Simulation summary

bare ruthenium(0001), reaction [C6H15O3Si]* + Hf(MeCp)2Me(OMe) → Me* + [C6H15O3Si]Hf(MeCp)2(OMe)* (Hf(MeCp)2Me(OMe) = methoxo(methyl)bis(methylcyclopentadienyl)hafnium) at a full inhibitor layer of trimethoxy(propyl)silane (bound by Si(nPr)(OMe)3 → SiC6H15O3* + ½ H2; 1.9 per nm²), 1.57 nm² cell, gas at 10 Pa
functional: transition-state theory on rev-vdW-DF2//r²SCAN+rVV10
remark: not checked against measurements; with estimated vibrations
log10 of the rate constant of the reaction from the adsorbed state in s⁻¹ (250 °C): -9.4